First-principles data

MACE-MPA-0+D3(BJ) (machine-learned potential) gives Se5O (space group C2) a volume of 26.8 Å³/atom.
LDA gives Janus SnSSe (space group P3m1, No. 156) a formation energy of -0.42 eV atom⁻¹.
PBE gives AlIn$_{5}$P$_{2}$Sb$_{4}$ (space group P3m1, No. 156) (at the lattice parameters of In$_{5}$AlAs$_{2}$Sb$_{4}$) a nearest-neighbor distance averaged over all atoms of 2.714 angstrom and an average distance from the P site to its 4 nearest neighbors of 2.655 angstrom.
PET-OMat-S (machine-learned potential) predicts that ZrZn$_{3}$Cs$_{2}$F$_{12}$ (space group R-3m, No. 166) has a C$_{44}$ of 16.92 GPa, a Poisson's ratio ν$_{H}$ in the Hill approximation of 0.290, a longitudinal wave speed c$_{L}$ in a polycrystal of 3.971 km s⁻¹, a shear sound speed (polycrystalline) of 2.160 km s⁻¹ and an elastic Debye temperature θ$_{D}$ of 274.1 K.
PBE predicts that MgZnO2 (space group Cm) (+1.5% uniaxial strain along [010]) has a volume of 12.3 Å³/atom.
PBEsol gives Sc$_{5}$InN$_{6}$ (space group R32, No. 155) a harmonic mean of the directional hole effective masses of 0.540 m_0.
r²SCAN+D3(BJ) predicts that Ga2NP (space group P-6m2) has a formation energy of 0.36 eV atom⁻¹.
PBEsol gives Ta3W3N4 (space group P4mm) a volume of 11.5 Å³/atom.
LDA predicts that a sheet of InS has an ionization potential (IP) of 6.61 eV.
r2SCAN predicts that ordered Sc$_{0.5}$Al$_{0.5}$N (space group P3m1, No. 156) ((0001) in-plane biaxial strain of -3%) has a strain energy of 19.08 meV atom⁻¹ and an average in-plane stress (tensile positive) of -8.650 GPa.
PBE gives SnMgAs$_{2}$ (space group R3m, No. 160) (-1.5% uniaxial strain parallel to [0001]) a mean ε$_{trans}$ of 0.302 %.
PBEsol gives TaTiSn$_{2}$O$_{6}$ (space group Pmm2, No. 25) ((001) in-plane biaxial strain of -1%) an average DOS within approximately ±0.2 eV of the Fermi level of 0.361 states/eV per atom, a strain energy of 2.986 meV atom⁻¹ and an average in-plane stress (tensile positive) of -3.429 GPa.
r2SCAN predicts that AlCu$_{3}$ (space group P4/mmm, No. 123) has an average DOS within approximately ±0.2 eV of the Fermi level of 0.283 states/eV per atom and a ⟨v$_{F}$⟩ of 11.21 10⁵ m/s.
LDA gives Al$_{3}$Pt$_{2}$ (space group P-3m1, No. 164) (under 12 GPa) an average DOS within approximately ±0.2 eV of the Fermi level of 0.168 states/eV per atom.
MACE-MPA-0 (machine-learned potential) predicts that ordered HgSe$_{0.8}$Te$_{0.2}$ (space group I-4m2, No. 119) (+2% uniaxial strain parallel to [001]) has a volume of 32.4 Å³/atom.
HSE06@PBE gives ordered Sn$_{0.5}$Si$_{0.5}$O$_{2}$ (space group C2, No. 5) ((100) in-plane biaxial strain of +1.5%) a computed energy gap of 4.06 eV.
PBEsol gives a sheet of Sb2O3 a nearest-neighbor distance averaged over all atoms of 1.978 angstrom, a thickness between the outermost atoms of 2.563 angstrom, a unit cell dimension a of 4.180 angstrom, a unit-cell edge length b of 17.96 angstrom and an average distance from the Sb site to its 3 nearest neighbors of 2.052 angstrom.
LDA predicts that Hf$_{3}$Sn$_{4}$GeN$_{8}$ (space group Pm, No. 6) ((100) in-plane biaxial strain of -0.5%) has an electron effective mass m* of 0.44 m_0.
r2SCAN gives KCu2TaSe4 (space group Ama2) (+2% biaxial strain in the (010) plane) a strain energy of 3.059 meV atom⁻¹ and an average in-plane stress (tensile positive) of 0.989 GPa.
PBE0@PBE predicts that hexagonal GaInO$_{3}$ (space group P6$_{3}$/mmc, No. 194) (+3% uniaxial strain parallel to [0001]) has a computed energy gap of 3.78 eV. Experimentally, unstrained GaInO3 (β-Ga2O3 type, C2/m) has a band gap of 3.3 eV (approximate).
PBE gives lonsdaleite-type Sn ((11-20) in-plane biaxial strain of -3%) an average DOS within approximately ±0.2 eV of the Fermi level of 0.069 states/eV per atom, a strain energy of 16.41 meV atom⁻¹ and an average in-plane stress (tensile positive) of -2.387 GPa.
PBE predicts that Al$_{3}$YN$_{4}$ (space group R-3m, No. 166) (at the lattice parameters of YSc$_{3}$N$_{4}$) has a nearest-neighbor distance averaged over all atoms of 2.283 angstrom and an average distance from the Al site to its 6 nearest neighbors of 2.266 angstrom.
PET-OMat-S (machine-learned potential) predicts that SnMn$_{2}$S$_{4}$ (space group Cmmm, No. 65) ((001) in-plane biaxial strain of -2.4%) has a volume of 19.4 Å³/atom.
PET-OMat-S (machine-learned potential) predicts that RuMoSiGe (space group Pmm2, No. 25) has a Hill shear modulus of 61.00 GPa, a polycrystalline Young's modulus (Hill) of 166.1 GPa, a Poisson's ratio ν$_{H}$ in the Hill approximation of 0.362, a longitudinal wave speed c$_{L}$ in a polycrystal of 5.655 km s⁻¹, a shear sound speed (polycrystalline) of 2.633 km s⁻¹ and an elastic Debye temperature θ$_{D}$ of 365.9 K.